{"formula": "Al₃As₂P", "sg": "#156", "case": "biaxially strained by +1% in the (0001) plane, cell otherwise fixed", "xc": "PW91", "computed energy band gap [eV]": 1.46}